Simulation summary

| Crystal | Case | Method | avg. Bader charge (2 Ge sites, 4.0 Å from defect center) [e] | avg. Bader charge (4 Ge sites, 4.6 Å from defect center) [e] | avg. Bader charge (2 Ge sites, 4.7 Å from defect center) [e] |
|---|---|---|---|---|---|
| Ge | Al_Ge–N_Ge, at the experimental lattice parameters, charge state -2 | r2SCAN | -0.02 | -0.03 | -0.02 |